Calculated properties

Compound  Space group  System  Functional  Result
ZnMn2CrO6  R3, no. 146  (0001) biaxial strain, ε = -0.75%  PBEsol+DMFT  largest lasting magnetic moment of any d shell in the paramagnetic regime 3.770 μ_B; highest instantaneous on-site magnetic moment of the d electrons 3.876 μ_B
HfMoZr2Si4  Pmmm, no. 47  -  PBEsol+DMFT  largest lasting magnetic moment of any d shell in the paramagnetic regime 0.193 μ_B; highest instantaneous on-site magnetic moment of the d electrons 1.744 μ_B; m*/m_band 1.060
LiBa2CuO4  P4/mmm  -  PBEsol+DMFT  largest lasting magnetic moment of any d shell in the paramagnetic regime 0.000 μ_B; highest instantaneous on-site magnetic moment of the d electrons 0.795 μ_B
Mn3Pt  Pm-3n, no. 223  -  PBEsol+DMFT  largest lasting magnetic moment of any d shell in the paramagnetic regime 3.685 μ_B; highest instantaneous on-site magnetic moment of the d electrons 3.817 μ_B
Fe3Co3PdNi5  Pmm2, no. 25  under 12 GPa pressure  PBEsol+DMFT  largest lasting magnetic moment of any d shell in the paramagnetic regime 2.399 μ_B; highest instantaneous on-site magnetic moment of the d electrons 2.665 μ_B
Mn3P  Cmcm, no. 63  uniaxially strained by -2.4% along [010], zero transverse strain  PBEsol+DMFT  largest lasting magnetic moment of any d shell in the paramagnetic regime 1.553 μ_B; highest instantaneous on-site magnetic moment of the d electrons 2.436 μ_B; m*/m_band 3.182
HfZnMn  I4mm, no. 107  -  PBEsol+DMFT  largest lasting magnetic moment of any d shell in the paramagnetic regime 1.605 μ_B; highest instantaneous on-site magnetic moment of the d electrons 2.450 μ_B; m*/m_band 2.695
KNiO6I  P312, no. 149  -  PBEsol+DMFT  largest lasting magnetic moment of any d shell in the paramagnetic regime 0.054 μ_B; highest instantaneous on-site magnetic moment of the d electrons 1.176 μ_B